Ge4SnSiN8 (R3m) by GGA-PBEsol -> V/N 10.2 Å³ per atom
TaNb3P4 (C2) by DFT-LDA -> V/N 15.3 Å³ per atom
Al2SeS (R3m, rhombohedral), at 3 GPa by MACE-MPA-0+D3(BJ) (machine-learned potential) -> V/N 21.3 Å³ per atom
AuAlCl4 (R-3m, rhombohedral) by rVV10 -> V/N 22.2 Å³ per atom
SnBi (Pm-3m) by r2SCAN meta-GGA -> V/N 29.1 Å³ per atom
HgZnBiI (P3m1, trigonal) by r2SCAN+D3(BJ) -> V/N 35.3 Å³ per atom
NiCu5 (C2/m, monoclinic), (001) in-plane biaxial strain of -1.5% by EAM (force field) -> V/N 11.5 Å³ per atom
Ga3AlO6 (Cm), +3% biaxial strain in the (001) plane by PET-MAD-S 1.6 (machine-learned potential) -> V/N 10.6 Å³ per atom